At the DFT (PBEsol) level, Al3Ir6Y2B (P-6m2) (remark: doubtful: the cell and its end members may not have kept one structure) shows a mixing energy relative to YIr3B2 and YIr3Al2 in the P6/mmm structure of 74.15 meV atom⁻¹.